Simulation summary

| Crystal | Space group | Method | Remark | Formation energy [eV per atom] |
|---|---|---|---|---|
| BiSr₄Sb | Cmcm | PBE+D3(BJ) | - | -0.83 |
| Mo₂S₂SeTe | P3m1 | LAK | doubtful: it includes the strain energy of another functional's geometry | -0.60 |